Within one-shot HSE06 on r2SCAN+rVV10 orbitals and geometries, an isolated slab of 6 cation layers cleaved from bulk brookite TiO2 parallel to (100) (Miller indices referred to a 9.2 × 5.4 × 5.1 Å cell, 1 HF adsorbed per 28 Å² surface cell on each side) (remark: not checked against measurements; these methods wrongly put other TiO2 phases below rutile) is found to have an energy with respect to bulk rutile (P42/mnm) and gas-phase HF at 0 K of -7.3 meV per cation and a ΔE_bulk of the parent crystal vs. rutile (P42/mnm) of -42.7 meV per cation.